Calculated properties

SrCu2O3(100) surface (space group Pmmn), 9.9 Å thick layer by PBE+D3(BJ) -> electron work function 4.38 eV
BiSb3Te6 (space group Cm), neutral Te vacancy (site 2 of 6), 30-atom cell by r2SCAN+D3(BJ) -> average outward movement of the atoms coordinating the defect site -0.089 angstrom, largest displacement of a host atom 0.355 angstrom